DFT results

Within r2SCAN meta-GGA, Hf2Al6Ge (space group C2/m) is found to have a Hf 5d PDOS per atom integrated over occupied states of 3.4, a mean energy of the filled hafnium 5d states measured from the Fermi level of -2.47 eV, an Al 3p PDOS per atom integrated over occupied states of 2.1, a mean energy of the filled aluminum 3p states measured from the Fermi level of -3.87 eV, a Ge 4s PDOS per atom integrated over occupied states of 1.3 and a mean energy of the filled germanium 4s states measured from the Fermi level of -8.91 eV.